DFT results

Q: What does PBEsol+D3(BJ) give for HgAlAsSe [R3m, no. 160] (remark: without LO-TO splitting)?
A: The highest-frequency Γ mode without LO–TO splitting is 365 cm-1.

Task: estimate the HSE06 result for inverse perovskite Ca3SnO (+2.25% biaxial strain in the (110) plane, other dimensions held) (remark: without LO-TO splitting).
Answer: highest-frequency Γ mode without LO–TO splitting 278 cm-1

Q: What does PET-OMAD-S (machine-learned potential) give for silver zinc aluminum sulfide (AgZnAlS3) [Cm, no. 8] (on the lattice of AgZnGaS3) (remark: without LO-TO splitting)?
A: The highest-frequency Γ mode without LO–TO splitting is 464 cm-1.

Q: What does PBEsol give for KNaMg2Si4O10F2 [C2/m] (-1.5% uniaxial strain along [100]) (remark: without LO-TO splitting)?
A: The highest-frequency Γ mode without LO–TO splitting is 1122 cm-1.